Computed values

Mg15PdHf16N32 (I-4m2) by r2SCAN => crystallographic density D_x 8.73 g/cm³, decomposition energy ΔE_d (compound minus competing phases) 25 meV/atom, crystal binding energy relative to isolated atoms 6.07 eV per atom
cubic GeSb₄S₈ (F-43m, No. 216), (100) surface plane by r2SCAN => E_vac − E_VBM 5.35 eV
cubic Cd₆GeTe₈ (F-43m, No. 216), (110) surface plane by r2SCAN+rVV10 => surface energy γ 0.24 J/m^2
Cs2Pt3In5 (R-3m) by r2SCAN+rVV10 => crystallographic density D_x 8.16 g/cm³, decomposition energy ΔE_d (compound minus competing phases) 16 meV/atom, crystal binding energy relative to isolated atoms 3.77 eV per atom, D(E_F) 0.22 per eV per atom
monoclinic double perovskite Sr₂ScNbO₆ by HSE06 => calculated E_g 4.58 eV
monoclinic LiSrCaMg₂ScN₄ (P2₁/m, No. 11), gap: HSE06, wavelength: 589, thickness: 500 by r2SCAN with independent particles and HSE06's gap => spread of the absorption onset energy E_onset between polarisations 0.19 eV, abs. coeff. (589 nm) 0.00 per μm, maximum theoretical power conversion efficiency (PCE) of a solar absorber layer 500 nm thick 0.7 %, ion-clamped dielectric constant within the independent-particle approximation (IPA) 4.98, Abbe's number 16.2
tetragonal GaPaSe₄ (P4/nbm, No. 125) by r2SCAN => mean atomic volume 26.6 Å³ per atom
orthorhombic CsZr₁₄Ga₄Sn₂Si₈ (Immm, No. 71) by a learned potential, on a structure that the potential relaxed and DFT didn't => mean atomic volume of the structure optimised with a machine-learned potential and not with DFT 19.84 Å³ per atom, MLFF formation energy E_form of the MLFF-optimised structure without DFT re-optimisation -0.787 eV per atom, ΔE_MLIP vs. competing phases (MLIP-relaxed, not DFT-relaxed) 50 meV/atom